Simulation summary

[GAM] SnVO4 (#109) (remark: doubtful: the cell and its end members may not have kept one structure): excess enthalpy over a mechanical mixture of P42/mnm SnO2 and P42/mnm VO2 = 68.00 meV/atom
[DFT-r2SCAN] VSn3O8 (Immm) (remark: doubtful: the cell and its end members may not have kept one structure): excess enthalpy over a mechanical mixture of P42/mnm SnO2 and P42/mnm VO2 = 29.64 meV/atom